Calculated properties

The N-vacancy pair (N_O–V_O) in sapphire (Al2O3) (net magnetization 0 μB (q = +3), 1 μB (q = +2), metastable geometry for q = +2) was studied in HISS (remark: it has rearranged away from the named sites; a lower electronic state was found; one vibration describes it poorly; such values missed their lab check), where its Huang–Rhys factor S for relaxation in charge state +3 from the geometry of charge state +2 equals 64, its ħω_eff, charge state q = +3, along the +3/+2 configuration coordinate equals 47 meV, its Huang–Rhys factor S for relaxation in charge state +2 from the geometry of charge state +3 equals 85 and its ħω_eff, charge state q = +2, along the +3/+2 configuration coordinate equals 56 meV.